DFT results

CrMoO6, two-dimensional structure by PBEsol => mean nearest-neighbour (NN) spacing 1.695 Å, vertical height h between the lowest and highest atoms 5.980 Å, unit cell dimension a 3.532 Å, lattice constant b 3.957 Å, mean bond length between the Cr site and its 5 nearest neighbours 1.816 Å
Ca2AuAgSb4 (No. 115), fixed La2AuAgSb4 cell by PBEsol => mean nearest-neighbour (NN) spacing 2.998 Å, mean bond length between the Ca site and its 12 nearest neighbours 3.358 Å
Ni3PtSi4 (No. 6), uniaxially strained by +2.4% along [001], zero transverse strain by r²SCAN => mean nearest-neighbour (NN) spacing 2.316 Å, distance from silicon to the closest atom in its first coordination shell 2.255 Å, maximum first-shell Si–neighbour separation r_max 2.772 Å
NbMnB4 (Pmmm), +3% uniaxial strain along [010], other dimensions held by PBEsol => mean nearest-neighbour (NN) spacing 1.935 Å, distance from manganese to the closest atom in its first coordination shell 2.354 Å, maximum first-shell Mn–neighbour separation r_max 2.383 Å
Y2InN3 (No. 164), fixed Sc2InN3 cell by PBE => mean nearest-neighbour (NN) spacing 2.282 Å, mean bond length between the Y site and its 6 nearest neighbours 2.304 Å
GeBi4Te7 (No. 164), (0001) biaxial strain, ε_∥ = +3%, ε_⊥ = 0 by rev-vdW-DF2 => mean nearest-neighbour (NN) spacing 3.123 Å, distance from germanium to the closest atom in its first coordination shell 3.084 Å, maximum first-shell Ge–neighbour separation r_max 3.084 Å
Ga4Se3S (P3m1), +2% uniaxial strain along [1-100], other dimensions held by PBE+D3(BJ) => mean nearest-neighbour (NN) spacing 2.450 Å, distance from gallium to the closest atom in its first coordination shell 2.400 Å, maximum first-shell Ga–neighbour separation r_max 2.490 Å
VSSe, sheet by PBEsol => mean nearest-neighbour (NN) spacing 2.382 Å, vertical height h between the lowest and highest atoms 3.218 Å, unit cell dimension a 3.198 Å, lattice constant b 5.540 Å, mean bond length between the V site and its 6 nearest neighbours 2.407 Å
Sn2SeTe (No. 11), fixed Ge2SeTe cell by r2SCAN+rVV10 => mean nearest-neighbour (NN) spacing 2.800 Å, mean bond length between the Sn site and its 3 nearest neighbours 2.826 Å
LuAlO3 (No. 12), fixed InAlO3 cell by PBE => mean nearest-neighbour (NN) spacing 1.947 Å, mean bond length between the Lu site and its 6 nearest neighbours 2.233 Å
PtSnS3Se (No. 156), fixed TaSnS3Se cell by PBE+D3(BJ) => mean nearest-neighbour (NN) spacing 2.489 Å, mean bond length between the Pt site and its 6 nearest neighbours 2.390 Å
SnSiGe2O8 (No. 2), (001) biaxial strain, ε_∥ = +1%, ε_⊥ = 0 by r²SCAN => mean nearest-neighbour (NN) spacing 1.852 Å, distance from silicon to the closest atom in its first coordination shell 1.795 Å, maximum first-shell Si–neighbour separation r_max 1.850 Å
CdBi2Se4, two-dimensional structure by PBEsol => mean nearest-neighbour (NN) spacing 2.823 Å, vertical height h between the lowest and highest atoms 10.05 Å, unit cell dimension a 4.099 Å, mean bond length between the Cd site and its 6 nearest neighbours 2.811 Å
Ge5SiC2 (R3m), +2% biaxial strain in the (0001) plane, other dimensions held by PBEsol => mean nearest-neighbour (NN) spacing 2.138 Å, distance from carbon to the closest atom in its first coordination shell 1.987 Å, maximum first-shell C–neighbour separation r_max 2.190 Å
TaNbO4 (No. 47), uniaxially strained by +2.4% along [010], zero transverse strain by r²SCAN => mean nearest-neighbour (NN) spacing 2.027 Å, distance from tantalum to the closest atom in its first coordination shell 1.981 Å, maximum first-shell Ta–neighbour separation r_max 2.111 Å
Sb, two-dimensional structure by PBEsol => mean nearest-neighbour (NN) spacing 2.826 Å, vertical height h between the lowest and highest atoms 2.802 Å, unit cell dimension a 4.338 Å, lattice constant b 4.660 Å, mean bond length between the Sb site and its 3 nearest neighbours 2.891 Å
PbSiCSn (No. 8) by PBEsol => mean nearest-neighbour (NN) spacing 2.260 Å, distance from carbon to the closest atom in its first coordination shell 1.861 Å, maximum first-shell C–neighbour separation r_max 1.892 Å
ScRuP (No. 189), (0001) biaxial strain, ε_∥ = +2%, ε_⊥ = 0 by PBE => mean nearest-neighbour (NN) spacing 2.564 Å, distance from phosphorus to the closest atom in its first coordination shell 2.432 Å, maximum first-shell P–neighbour separation r_max 2.735 Å
B2NAs (No. 6), [001], [010] shear strain component = +4.5% by r²SCAN => mean nearest-neighbour (NN) spacing 1.679 Å, distance from arsenic to the closest atom in its first coordination shell 1.926 Å, maximum first-shell As–neighbour separation r_max 2.286 Å
V12AlSn3 (No. 47), (100) biaxial strain, ε_∥ = +2.25%, ε_⊥ = 0 by r²SCAN => mean nearest-neighbour (NN) spacing 2.496 Å, distance from aluminum to the closest atom in its first coordination shell 2.679 Å, maximum first-shell Al–neighbour separation r_max 2.761 Å
HfZrSn2Se8, sheet, -1.5% biaxial strain in its plane by PBEsol => mean nearest-neighbour (NN) spacing 2.668 Å, vertical height h between the lowest and highest atoms 3.251 Å, distance from selenium to the closest atom in its first coordination shell 2.650 Å, maximum first-shell Se–neighbour separation r_max 2.757 Å
WMoN2 (No. 164), (0001) biaxial strain, ε_∥ = +2.4%, ε_⊥ = 0 by PBE => mean nearest-neighbour (NN) spacing 2.213 Å, distance from molybdenum to the closest atom in its first coordination shell 2.228 Å, maximum first-shell Mo–neighbour separation r_max 2.228 Å
WTiGe2 (No. 25), uniaxially strained by -2.25% along [001], zero transverse strain by r²SCAN => mean nearest-neighbour (NN) spacing 2.643 Å, distance from tungsten to the closest atom in its first coordination shell 2.636 Å, maximum first-shell W–neighbour separation r_max 3.128 Å
Pd3Sn (No. 221), fixed Ti3Sn cell by PBEsol => mean nearest-neighbour (NN) spacing 2.907 Å, mean bond length between the Pd site and its 12 nearest neighbours 2.907 Å